DFT results

formula  space group  case  functional  remark  result
P21/c Hf$_{0.75}$Zr$_{0.25}$O$_{2}$ with 3.12% of the cations replaced by Ti  -  cell and ions relaxed to zero stress, single Hf$_{23}$Zr$_{8}$TiO$_{64}$ SQS cell  r2SCAN+rVV10  -  effective coordination number of O 3.4; mean bond length of O 2.126 Å
bulk BP (F-43m) in which Se substitutes for 6.25% of the P (N_Se = 2.7×10²¹ cm⁻³)  -  periodically repeated neutral dopants, lattice constants fixed at the undoped r2SCAN values, no SOC  r²SCAN  not checked against measurements  Fermi level above the conduction band edge (undoped host with as many electrons in jellium) 0.469 eV
amorphous In-Ga-Zn-O (In:Ga:Zn = 4:1:1)  -  O atom (bonded to 1 In, 1 Ga and 1 Zn; 3.03 Å from the defect) at an O vacancy holding one H (charge -1; as H on metal; the missing O was bonded to 2 In, 1 Ga and 1 Zn; nearest metals Zn at 2.0 Å, In at 2.2 Å, In at 2.3 Å, Ga at 2.5 Å and Ga at 3.3 Å)  r²SCAN  such values missed their lab check; a learned potential made the glass; it may ionize in a larger cell; metals trap two of the electrons, and in HSE06 such forms are almost never as stable as charge +1  quadrupole coupling C_Q of ¹⁷O 4.58 MHz; field-gradient asymmetry η 0.65
α-Al$_{2}$O$_{3}$  R$\bar{3}$c  Ca$_{\mathrm{Al}}$-Cu$_{\mathrm{i}}$ pair, charge-state-specific ground-state geometry  r²SCAN  not checked against measurements  relaxation volume (charge +2, Fermi level at the valence band top) 25.3 Å³; relaxation volume (charge +2, Fermi level at the conduction band bottom) 41.2 Å³
Ge(100)-p(2×2) (clean, buckled dimers)  -  C atom (bonded to 3 H and C) of intact adsorbed BuSH, adsorbed at an areal density of 0.78/nm²  HSE06 ΔSCF on r2SCAN+rVV10 geometries  its lab check passed, but had no case like this  core-level C 1s binding energy (from the vacuum level of the adsorbate-free surface, calibrated to one measured line) 289.62 eV
amorphous In-Ga-Zn-O (In:Ga:Zn = 1:4:1)  -  O atom (neighbours Ga at 1.84 Å (which has 4 O), Ga at 1.89 Å (4 O), Ga at 1.90 Å (4 O)), no defects, quench #8, broadening = 1 eV, energy calibrated to expt. ZnO peak  LAK with a full core hole on r2SCAN geometries  such values missed their lab check; a learned potential made the glass  onset of the O K-edge absorption (where the cross-section reaches 0.25 Mb) 533.14 eV; centroid of the O K-edge absorption (over 528 to 548 eV) 538.67 eV; peak energy of the O K-edge absorption (1st of 2 peaks) 534.8 eV; peak energy of the O K-edge absorption (2nd of 2 peaks) 538.1 eV
amorphous In-Ga-O with In:Ga = 1:5  -  O atom (bonded to 3 Ga; 2.23 Å from the defect) at an O vacancy holding one H (charge -1; as H on metal; the missing O was bonded to 1 In and 2 Ga; nearest metals Ga at 1.6 Å, In at 1.7 Å, Ga at 2.2 Å, Ga at 3.3 Å and In at 3.4 Å)  LAK on r2SCAN geometries  such values missed their lab check; a learned potential made the glass; metals trap two of the electrons, and in HSE06 such forms are almost never as stable as charge +1; includes a lasting rearrangement of the glass  quadrupole coupling C_Q of ¹⁷O 4.44 MHz
the aqueous cleavage of the In-N bond of In(OH)F(H2O)-NHIn(OH)2(H2O) (a cluster model of InN) by F⁻  -  3 further explicit waters, etchant at 1 mol/L, a path on which the metal first binds the new group  ωB97M-V/SMD//B3LYP-D4  this method missed its lab check; the metal has fewer neighbors than in many solids, so may react far more easily than its film; the metal may hold too few waters; ωB97M-V's barriers on metals are below measured ones; forms with a further bridge, which can be much lower, were left out  log10 of the Eyring rate per bond in s⁻¹ (25 °C, 1 mol/L of etchant) 0.6
gas-phase proton-transfer reaction IrCl3 + N2H4 → Ir(NH2NH)Cl2 + HCl  -  -  ωB97X-D3(BJ)  -  Ir-Cl distance (reacting bond in the first reactant) 2.18 Å; Ir-Cl Mayer bond order (reacting bond in the first reactant) 1.14; Hirshfeld charge on the Ir in the first reactant 0.28 e; H-N distance (reacting bond in the second reactant) 1.02 Å; H-N Mayer bond order (reacting bond in the second reactant) 0.99
the reaction Ni(Me-amd)2* + H* → Ni(Me-amd)* + HMe-amd* on Al-terminated NiAl(100)  -  HMe-amd: N,N'-dimethylacetamidine, Me-amd: N,N'-dimethylacetamidinate  harmonic transition-state theory on RPBE//rev-vdW-DF2  a lower path, on which other bonds change too, may exist; the barrier may be far too high, as the path may not begin at the reactant's lowest pose  log10 of the forward rate constant in s⁻¹ (200 °C, per site at unit coverages) -4.1; log10 of the forward rate constant in s⁻¹ (300 °C, per site at unit coverages) -1.1; log10 of the forward rate constant in s⁻¹ (400 °C, per site at unit coverages) 0.9; log10 of the backward rate constant in s⁻¹ (300 °C, per site at unit coverages) -5.1
Cu  Fm$\bar{3}$m  calcium diffusion via vacancies, substituting for Cu, as a complex with a vacant Cu site  optB86b-vdW on r2SCAN geometries  the same calculation in r2SCAN missed its lab check on differences between solutes  activation energy of diffusion with equilibrium vacancies 1.31 eV; activation energy of diffusion at a fixed vacancy concentration 0.17 eV
amorphous In-Ga-Zn-O (In:Ga:Zn = 1:3:6)  -  Zn atom (bonded to 4 O; 2.77 Å from the defect) at interstitial H (charge +1; as a hydroxyl; nearest metals Zn at 2.3 Å, Zn at 2.4 Å, Zn at 2.8 Å, Zn at 2.9 Å and In at 2.9 Å)  HSE06 on r2SCAN geometries  such values missed their lab check; a learned potential made the glass  quadrupole coupling C_Q of ⁶⁷Zn 20.0 MHz
amorphous In-Zn-O with In:Zn = 2:1  -  Zn atom (neighbours O at 1.92, 1.96 and 2.01 Å; nearest metal In at 2.73 Å; 1.93 Å from the defect) at an O vacancy with one H 2.6 Å away (charge 0; as H on metal; the missing O was bonded to 3 In and 1 Zn; the metals nearest to the vacant site are In at 1.8 Å, Zn at 1.9 Å, In at 2.2 Å, In at 2.7 Å and In at 3.4 Å)  LAK on r2SCAN geometries  not checked against measurements; a learned potential made the glass; the structure isn't a minimum in HSE06; it may ionize in a larger cell; the isotropic part lacks core polarization; this form is never the stable one in HSE06  isotropic ⁶⁷Zn hyperfine coupling 135 MHz; principal ⁶⁷Zn hyperfine value (smallest in size) 122 MHz; principal ⁶⁷Zn hyperfine value (middle in size) 128 MHz; principal ⁶⁷Zn hyperfine value (largest in size) 156 MHz
the gas-phase silylation Mo((CH3)3CN)2Cl2 + SiH4 → Mo((CH3)3CN)2(SiH3)Cl + HCl  -  -  ωB97M-V//ωB97X-D3(BJ)  not checked against measurements  reaction enthalpy at 298 K 91.1 kJ/mol; Gibbs energy of reaction at 100 °C and 1 bar 87.7 kJ/mol; Gibbs energy of reaction at 200 °C and 1 bar 86.7 kJ/mol; Gibbs energy of reaction at 300 °C and 1 bar 85.6 kJ/mol; Gibbs energy of reaction at 400 °C and 1 bar 84.3 kJ/mol
a-HfO$_{2}$/a-Al$_{2}$O$_{3}$ interface with a nearby oxygen vacancy  -  interface 1, depth 4.1 Å into a-Al$_{2}$O$_{3}$, 3 aluminum neighbors  TASK  one site in one model; a metastable level in HSE06; not converged with the cell's size; the same calculation in HSE06 missed its lab check  transition level above valence band of amorphous HfO2 (+1/0) 3.58 eV
4H-SiC  P63mc  interstitial C next to interstitial F, 4H polytype, charge -3  r²SCAN  such values missed their lab check; the frozen core may make Si's shifts 10 to 20% too large  initial-state Si 2p binding-energy shift from the perfect crystal (one atom 3.0 Å from the defect's centre) -1.41 eV
reaction Si2H6* + F* → SiH3SiH2* + HF* on Si-terminated PtSi(011) (axes b < a < c) precovered with 5.1 F per nm²  -  1.58 nm² surface supercell  harmonic transition-state theory on r2SCAN+rVV10//rev-vdW-DF2  the same calculation in rev-vdW-DF2 missed its lab check on clean surfaces' barriers; the surface itself rearranges; only an estimate, as no saddle converged  log10 of the backward rate constant in s⁻¹ (300 °C, per site at unit coverages) 1.5
diamond cubic Si  Fd-3m  Se on Si's site next to interstitial Ni, charge +1, spin 1/2, about Cs symmetry, nucleus: Si with 4 Si at 2.35 to 2.36 Å, 5.8 Å from the atom with the most spin, mean of 2 alike  r2SCAN on HSE06 geometries  probably depends on the cell's size; the isotropic part lacks core polarization  isotropic ²⁹Si hyperfine coupling a -16.4 MHz; axial ²⁹Si hyperfine coupling b (A∥ = a + 2b) -0.53 MHz
C  Fd$\bar{3}$m  interstitial lithium atom at a 90° Shockley partial dislocation, Burgers vector 1/6⟨112⟩, line along ⟨110⟩, glide plane (111), core structure: glide set, with the double-period reconstruction, one defect per 10.1 Å of line  HSE06 on r2SCAN geometries  the same calculation in r2SCAN missed its lab check in Si  binding energy to the dislocation (positive if they attract, charge +1) 2.40 eV
reaction Ru(EtCp)2* → Ru(cyclo[C(CHCH3)CHCHCHCH])(EtCp)* + H* on Al-terminated RuAl(100) precovered with 22.3 Ru per nm²  -  1.61 nm² surface supercell  harmonic transition-state theory on RPBE//rev-vdW-DF2  an adsorbate's ring lies on the surface, and has nearly left its metal; it may split as it lands; the search may have missed a lower arrangement of the layer; may be too fast, as any rise to the separated fragments isn't counted  log10 of the forward rate constant in s⁻¹ (200 °C) 12.1; log10 of the forward rate constant in s⁻¹ (300 °C) 12.2; log10 of the forward rate constant in s⁻¹ (400 °C) 12.4
Ni1 Si2  Fm$\bar{3}$m  ruthenium diffusion via vacancies, substituting for Ni, as a complex with a vacant Ni site  r²SCAN  not checked against measurements; an upper bound; activation energies built on it missed their lab check  migration barrier (in all three dimensions) 4.25 eV; top of the highest hop in which the guest moves (above the lowest guest-vacancy pair) 4.18 eV
As vacancy near the heterointerface of In$_{0.5}$Al$_{0.5}$As grown pseudomorphically on In$_{0.5}$Ga$_{0.5}$As(001)  -  0.7 Å into the In0.5Ga0.5As from interface 1, at a site bonded to 1 Al + 1 Ga + 2 In  HSE06  one site in one model  net spin moment (charge state -2) 1 μB; shortest distance across the vacancy, Ga-In (charge state -2) 2.75 Å; largest Hirshfeld spin of one atom, on Al (charge state -2) 0.18 μB
C1 Mo2  Pbcn  Cd solute, Δμ$_{i}$ ≤ 0 and vacancy E$_{f}$ ≥ 0 as the only bounds on the rich limits, no limits from other compounds  optB86b-vdW on r2SCAN geometries  not checked against measurements  equilibrium activation energy of diffusion as an interstitial, from its most stable site (Mo-rich) 5.13 eV; equilibrium activation energy of diffusion as an interstitial, from its most stable site (C-rich) 5.41 eV
amorphous Ga-Zn-O with Ga:Zn = 1:2  -  O atom (bonded to 1 Ga and 3 Zn; 3.72 Å from the defect) at interstitial H (charge +1; as a hydroxyl; nearest metals Zn at 2.3 Å, Zn at 2.5 Å, Ga at 2.6 Å, Zn at 2.8 Å and Ga at 2.9 Å)  r²SCAN  not checked against measurements; a learned potential made the glass; includes a lasting rearrangement of the glass; without the cell's charged background, about 0.2 eV higher per unit of positive charge; with the core hole its sign may differ  initial-state O 1s binding-energy shift (relative to its element's mean in the defect-free film) 0.23 eV; initial-state O 1s binding-energy shift (relative to the same atom without the defect) -0.20 eV